Formula & Space group & Case & Method & Remark & Result \\
\hline
Y$_{2}$H$_{2}$SeS$_{3}$ & Pm & +1.5% uniaxial strain along [010], other dimensions held & DD-r²SCANH & - & calculated E$_{g}$ (direct) 4.080 eV \\
Na2SnBr4 & Cmmm & - & MACE-MPA-0 (machine-learned potential) & - & compression modulus 12 GPa \\
Na$_{2}$LiMoF$_{6}$ & Fm$\bar{3}$m & - & HISS & - & calculated band gap E$_{g}$ 4.49 eV \\
BaSrMnTeO6 & F-43m & - & WC & not the ground state & max. atomic spin moment m$_{s}$ 4.283 Bohr magnetons \\
Bi1 F4 K1 & #123 & - & GGA-PBEsol & - & lowest zone-center optical phonon frequency (negative if imaginary) 64.22 1/cm; direction-averaged optical dielectric constant 2.773; long-wavelength index of refraction (isotropic average) 1.665; birefringence (n$_{e}$ − n$_{o}$) -0.151 \\
In$_{2}$AlP$_{3}$ & P$\bar{3}$m1 & -2% biaxial strain in the (0001) plane & WC & - & density of states N(E) averaged over approximately E$_{F}$ ± 0.2 eV 0.489 states/eV per atom \\
MgCd$_{2}$F$_{6}$ & P$\bar{3}$1m & - & PBEsol+U & - & reciprocal of the direction-averaged inverse hole effective mass 1.830 m₀ \\
Tl$_{3}$TaS$_{4}$ & I$\bar{4}$3m & - & r²SCAN & without LO-TO splitting & highest Γ-point phonon frequency 428 1/cm \\
CsCl-type ScZn & - & - & r²SCAN & - & λ$_{e}$-ph 0.318; average distance an electron travels between collisions at room temperature 5.536 nm \\
TaSn & Cmmm & - & rev-vdW-DF2 & - & density of states N(E) averaged over approximately E$_{F}$ ± 0.4 eV 0.552 states/eV per atom \\
CaTiGa & P4/nmm & on the lattice of CaScGa & GGA-PBEsol & - & (ρλ)_c 61.06 10⁻¹⁶ Ω m² \\
KNiF2Cl2 & P4/mmm & on the lattice of KTiF2Cl2 & r²SCAN & - & ⟨d$_{NN}$⟩ 2.289 Å; average distance from the Ni site to its 4 nearest neighbors 1.955 Å \\
HgCdSTe & R3m & - & GGA-PBEsol & - & ΔE$_{f}$ -0.27 eV per atom \\
pseudocubic Si3P4 & P-43m & - & GGA-PBEsol & - & lowest zone-center optical phonon frequency (negative if imaginary) 141.5 1/cm \\
La$_{6}$InAgZn$_{4}$ & I4/mmm & -1.2% uniaxial strain along [001] & r²SCAN & without LO-TO splitting & highest Γ-point phonon frequency 132 1/cm \\
CoCuAl$_{4}$ & R$\bar{3}$m & - & GGA-PBEsol & - & bulk resistivity at room temperature 8.9 μΩ cm \\
Sc2ZnO4 & R3m & at 12 GPa & rigid-ion Morse (force field) & - & mean atomic volume 11.6 Å^3/atom \\
Cu2CoBr4 & I-42m & - & GGA-PBEsol & - & ΔE$_{f}$ -0.37 eV per atom \\
MgHg$_{5}$Se$_{4}$Te$_{2}$ & P31m & - & r²SCAN & - & ρ 7.151 g/cm3; ⟨d$_{NN}$⟩ 2.677 Å; unit-cell edge length a 7.679 Å; c lattice constant 7.269 Å; average distance from the Hg site to its 4 nearest neighbors 2.743 Å \\
BaMoAsO$_{6}$ & P312 & - & PET-OMat-S (machine-learned potential) & without LO-TO splitting & highest Γ-point phonon frequency 704 1/cm \\
SrPbCdO$_{2}$Br$_{2}$ & Cm & - & HSEsol & - & calculated band gap E$_{g}$ 3.75 eV \\
NH$_{4}$At & Imm2 & - & N12 & - & average electron effective mass 0.31 m₀ \\
MgGa$_{2}$S$_{3}$Se & P1 & - & r²SCAN & - & lowest zone-center optical phonon frequency (negative if imaginary) 98.91 1/cm; direction-averaged optical dielectric constant 5.071; long-wavelength index of refraction (isotropic average) 2.252 \\
PtRh2 & P-3m1 & - & LDA & - & mean atomic volume 13.8 Å^3/atom \\
CaNiAlSi2 & I-4m2 & - & LAK & - & mean atomic volume 16.6 Å^3/atom \\
sodium cobalt oxide (NaCoO$_{2}$) & P4/nmm & - & MACE-MPA-0+D3(BJ) (machine-learned potential) & not the ground state & lowest zone-center optical phonon frequency (negative if imaginary) 100.5 1/cm \\
Ti$_{3}$S & Cmcm & - & MACE-MPA-0 (machine-learned potential) & without LO-TO splitting & highest Γ-point phonon frequency 298 1/cm \\
KZn2BO3Br2 & R32 & - & MS1 & - & reciprocal of the direction-averaged inverse hole effective mass 2.044 m₀ \\
AgCu2Ga & P4/mmm & - & GGA-PBEsol & - & compression modulus 135 GPa \\
AlB2-type ZrB2 & P6/mmm & -1.6% uniaxial strain along [1-100] & SevenNet-l3i5 (machine-learned potential) & without LO-TO splitting & highest Γ-point phonon frequency 778 1/cm \\
Rh$_{2}$In$_{3}$ & P$\bar{3}$m1 & -2.4% uniaxial strain along [0001] & r²SCAN & - & mean atomic volume 19.0 Å^3/atom \\
1T-zirconium ditelluride & - & +2% uniaxial strain along [11-20] & LDA & - & density of states N(E) averaged over approximately E$_{F}$ ± 0.2 eV 0.310 states/eV per atom; ⟨v$_{F}$⟩ 4.210 10⁵ m/s; energy relative to the unstrained structure 2.535 meV per atom; stress along the uniaxial loading direction (positive for tension) 1.404 GPa \\